DFT results

Task: estimate the optB88-vdW//r2SCAN+rVV10 result for the reaction triazole → C2H2N3* + H* (by N-H scission; triazole = 1,2,4-triazole) on clean Ru(0001) surface (1.01 nm² supercell) (remark: r2SCAN+rVV10 missed its lab check on barriers).
Answer: E_TS − E_IS, with the adsorbed state as initial state (IS) 0.42 eV and apparent activation energy relative to the separated reactants -0.75 eV

Q: What does optB88-vdW//r2SCAN+rVV10 give for the reaction O-H* + Ru(tmm)(CO)3 → O-Ru(CO)3(tmm·H)* (Ru(tmm)(CO)3 = tricarbonyl(trimethylenemethane)ruthenium) on a-TiO2 slab with 4.1 surface OH per nm² (1.46 nm² supercell) (remark: r2SCAN+rVV10 missed its lab check on barriers; one patch of a glass that a learned potential made)?
A: The E_TS − E_IS, with the adsorbed state as initial state (IS) is 1.08 eV and the apparent activation energy relative to the separated reactants is 0.10 eV.

Q: What does r2SCAN+rVV10 give for the reaction SiH3CH3(g) → SiH2CH3* + H* (dissociative adsorption) at the two atoms of one dimer (bare Si and bare Si) on clean Si(001)-(2×1) with one Ga substituted at the closest like top-layer site that is not bonded to the reaction site (2.36 nm² surface cell) (remark: this method missed its lab check on barriers)?
A: The surface reaction barrier from the adsorbed reactant, E_act is 0.25 eV, the TS energy vs. separated reactants is -0.25 eV and the reverse activation barrier E_a(rev) is 2.14 eV.

Task: estimate the RPBE//r2SCAN+rVV10 result for the etch step (*O)3Si(OCH3) + H2O(g) → (*O)3Si(OH) + CH3OH(g) (H2O replacing OCH3) on α-cristobalite SiO2 cut along the (101) plane and hydroxylated to 4.9 Q³ Si–OH groups per nm² (1.63 nm² surface cell) (remark: r2SCAN+rVV10 missed its lab check on barriers).
Answer: E(TS) − E(adsorbed reactants) 1.79 eV, E_TS (relative to separated reactants) 1.43 eV and backward barrier from the surface-bound products 1.77 eV

Q: What does ωB97M-V//r2SCAN+rVV10 give for the reaction Mo(cht)(CO)2* + H2 → Mo(cht)(CO)2(H2) (which leaves the surface) on amorphous Si3N4 with 4.3 NH2 and 4.3 NH per nm², carrying the product of Mo(cht)(CO)3 → Mo(cht)(CO)2* + CO (1.16 nm² cell) (remark: not checked against measurements; a lower path may exist; its edge-sharing tetrahedra may be unusually reactive; one patch of a glass that a learned potential made; the slab has a lower form)?
A: The E_TS − E_IS, with the adsorbed state as initial state (IS) is 0.98 eV and the apparent activation energy relative to the separated reactants is 0.89 eV.

Q: What does RPBE//r2SCAN+rVV10 give for the reaction AlEt3 → C6H14Al* + H* (by C-H scission; AlEt3 = triethylaluminium) on bare Cu(111) (0.88 nm² cell) (remark: r2SCAN+rVV10 missed its lab check on barriers; crowded by its periodic images)?
A: The E_TS − E_IS, with the adsorbed state as initial state (IS) is 0.98 eV and the apparent activation energy relative to the separated reactants is 1.64 eV.

Task: estimate the rev-vdW-DF2//r2SCAN+rVV10 result for the etch step (*Si)SiF3 + HF(g) → *SiH + SiF4(g) (HF breaking the last Si-Si back bond; once the site has reacted with 2 HF) on Si(111):H with one H per top Si (1.15 nm² surface cell) (remark: r2SCAN+rVV10 missed its lab check on barriers).
Answer: forward activation barrier starting from the adsorbed reactant 1.56 eV, E_TS relative to the separated reactants 1.35 eV and backward barrier from the adsorbed product state 3.18 eV

Task: estimate the r2SCAN+rVV10 result for the etch step (*Ge)3GeCl + HF(g) → (*Ge)3GeF + HCl(g) (HF replacing Cl) on Cl/Ge(111) at a coverage of one Cl on every top-layer Ge atom (1.25 nm² surface cell) (remark: this method missed its lab check on barriers).
Answer: E(TS) − E(adsorbed reactants) 1.12 eV, E_TS (relative to separated reactants) 0.95 eV and backward barrier from the surface-bound products 0.83 eV

Task: estimate the HSE06-D3(BJ)//r2SCAN+rVV10 result for the reaction SiMe2(NMe2)2 → SiMe2(NMe2)* + NMe2* (dissociative adsorption) on bare monoclinic HfO2(-111) (1.31 nm² cell) (remark: r2SCAN+rVV10 missed its lab check on barriers; the saddle may be that of another motion).
Answer: surface reaction barrier from the adsorbed reactant, E_act 0.35 eV, TS energy vs. separated reactants -1.70 eV, reverse activation barrier E_a(rev) 0.39 eV and max(E_j − E_i) over all states i and later states j of the reaction path 0.35 eV

Q: What does r2SCAN+rVV10 give for the reaction GeH4(g) + H* → GeH3* + H2(g) (exchange with a surface group; the molecule's Ge atom gives one of its own H atoms to the leaving group, and takes the surface's) at a surface Si atom on H-terminated Si(001)-(2×1) with a subsurface P neighbour (one atom, just below the reaction site) (2.36 nm² surface cell) (remark: not checked against measurements; the saddle covers only part of the step)?
A: The surface reaction barrier from the adsorbed reactant, E_act is 2.09 eV, the TS energy vs. separated reactants is 1.89 eV and the maximum uphill energy along the full pathway through desorption, from any state to any later one is 2.09 eV.

Q: What does RPBE//r2SCAN+rVV10 give for the reaction Ta(NtBu)(NMe2)3 → Ta(NMe2)3* + NtBu* (Ta(NtBu)(NMe2)3 = (tert-butylimido)tris(dimethylamido)tantalum) on bare Mo(110) (1.12 nm² cell) (remark: r2SCAN+rVV10 missed its lab check on barriers; crowded by its periodic images)?
A: The E_TS − E_IS, with the adsorbed state as initial state (IS) is 0.92 eV and the apparent activation energy relative to the separated reactants is 0.92 eV.

Q: What does HSE06-D3(BJ)//r2SCAN+rVV10 give for the reaction Ge (second layer) + Si (top layer) → Ge (top layer) + Si (second layer) (direct exchange between the top two layers; the two bonded atoms swap places directly, with no adatom or vacancy to help) on clean strained-Si (001) surface (2×1, +3.0% in-plane strain) (2.51 nm² surface cell) (remark: not checked against measurements; a bare dimer is flat rather than buckled in some state; a higher saddle may lie on the way; a structure isn't fully relaxed; its electronic state is in doubt; on this stretched face a flat dimer may be lower; other bonds change too)?
A: The E_a is 1.84 eV and the E_a,rev (from an intermediate) is 2.09 eV.

Task: estimate the r2SCAN+rVV10 result for the reaction Mo(C6H6)* + H2 → MoH(C6H6·H)* on amorphous Al2O3 (OH density 7.2 nm⁻²) bearing the surface product of Mo(C6H6)2 → Mo(C6H6)* + C6H6 (1.11 nm² supercell) (remark: not checked against measurements; a lower path may exist; one patch of a glass that a learned potential made; the precursor's own reaction is doubtful; the slab has a lower form).
Answer: E_TS − E_IS, with the adsorbed state as initial state (IS) 1.07 eV and apparent activation energy relative to the separated reactants 0.67 eV

Task: estimate the rev-vdW-DF2//r2SCAN+rVV10 result for the ligand transfer O* + BBr3 → O-BBr2* + Br*, which hands Br to a top Mo atom (originally bonded to 6 O) on clean α-MoO3(010) (1.29 nm² surface cell) (remark: not checked against measurements; a higher saddle may lie on the way; its electronic state is in doubt; the slab may be too thin).
Answer: forward activation barrier starting from the adsorbed reactant 0.51 eV and largest cumulative energy rise between any state and a later one on the reaction pathway 0.51 eV

Q: What does rev-vdW-DF2 on r2SCAN+rVV10 geometries give for the reaction Hf-N + NH3 → Hf-NH2 + H-N of one molecule with one Hf-N bond in amorphous phase of Hf2Si2O5N2 (bond with the minimum transition-state energy among those sampled) (remark: barely checked against measurements; a learned potential made the glass; probably about 0.2 eV too low, to judge by coupled cluster on molecules; the search is unsure in glasses with a metal; the attacked bond doesn't fully break; a higher saddle may lie on the way; includes the molecule's move from another atom, where it may react more easily)?
A: The barrier height from the molecule's lowest-energy configuration adjacent to the bond is 1.15 eV.

Q: What does HSE06-D3(BJ)//r2SCAN+rVV10 give for the reaction Mo(C6H6)2 → C12H11Mo* + H* (by C-H scission) on Cu2O(100) with 5.6×10¹⁴ cm⁻² bridging OH (copper native oxide model) (1.43 nm² supercell) (remark: r2SCAN+rVV10 missed its lab check on barriers; a lower path may exist)?
A: The E_TS − E_IS, with the adsorbed state as initial state (IS) is 2.03 eV.

Q: What does rev-vdW-DF2//r2SCAN+rVV10 give for the reaction Si2H6(g) → Si2H5* + H* (dissociative adsorption) at the two atoms of one dimer (bare Si and bare Si) on clean Si(001)-(2×1) with one Sb substituted at the closest like top-layer site that is not bonded to the reaction site (2.36 nm² surface cell) (remark: r2SCAN+rVV10 missed its lab check on barriers)?
A: The surface reaction barrier from the adsorbed reactant, E_act is 0.24 eV, the TS energy vs. separated reactants is -0.32 eV, the reverse activation barrier E_a(rev) is 2.05 eV and the max(E_j − E_i) over all states i and later states j of the reaction path is 0.24 eV.